DFT results

According to PBEsol on HSE06 geometries, the (C(O) + Ga(In)) complex in cubic In₂O₃ (charge +3, spin 1/2, on the In site with 6 O at a mean 2.19 Å, about C1 symmetry, nucleus: In with 5 O at 2.08 to 2.29 Å, 6.24 Å from the atom with the most spin) (remark: probably depends on the cell's size; the isotropic part lacks core polarization) has an isotropic part of the ¹¹⁵In hyperfine interaction of 269 MHz and an axial hyperfine parameter b for indium-115 (with A∥ = a + 2b) of 1.27 MHz.